Task: estimate the HSE result for Nb10Ta5ScC8 [P3m1] (middle dopant pair) (remark: doubtful: it includes the strain energy of another functional's geometry).
Answer: binding energy Eb of the defect pair (negative for attraction) 0.041 eV

Q: What does r²SCAN give for Pt4Co3Fe2 [C2/m]?
A: The heat of formation is -0.23 eV atom⁻¹.

Q: What does GGA-PBEsol give for the (110) surface plane of CoFe2Mn [Pmm2] (d_slab = 10.2 Å)?
A: The computed band gap is 0.00 eV.

Q: What does HISS give for I substituting for Te (6-fold site) in BaZnTe2O7 [Ama2] (1 in 8)?
A: The computed max. energy gap near EF is 1.841 eV, the computed energy gap between occupied and unoccupied states is 1.785 eV, the net spin magnetisation per cell is 1 Bohr magnetons and the maximum spin magnetic moment on a single atom is 0.177 Bohr magnetons.

Q: What does r2SCAN+SOC give for Hf substituting for Y in YNi3Zn2 [Cmmm] (1 in 6)?
A: The substitution energy is 0.56 eV.

Q: What does r2SCAN-L give for KMo3Te3 [P63/m]?
A: The heat of formation is -0.57 eV atom⁻¹.

Q: What does GGA-PBEsol give for the (100) surface plane of Hf2CN [P4/nmm] (d_slab = 6.4 Å)?
A: The DOS within ~0.2 eV of EF is 0.547 states/eV per atom.

Task: estimate the DFT-LDA result for Ir4AgRh2 [Amm2].
Answer: DOS within ~0.4 eV of EF 1.186 states/eV per atom

Task: estimate the GGA-PBEsol result for a neutral Si vacancy (site 2 of 6) in SnSi6C2Ge5 [P1] (28-atom cell).
Answer: DOS within ~0.4 eV of EF 0.232 states/eV per atom

Q: What does r2SCAN+rVV10 give for the Cu_Co defect in NiCo3As3S5 [R3] (sublattice concentration 1/6)?
A: The substitution energy is 0.84 eV.

Q: What does r²SCAN give for the (110) surface plane of NiRuTi2Sb2 [I-42d] (d_slab = 6.3 Å)?
A: The electron affinity (EA) is 4.14 eV.

Q: What does r²SCAN give for the Sb_Zn defect (site 3 of 3) in Zn3HgMg2S6 [Cm] (sublattice concentration 1/9)?
A: The net spin magnetisation per cell is 1 Bohr magnetons and the maximum spin magnetic moment on a single atom is 0.343 Bohr magnetons.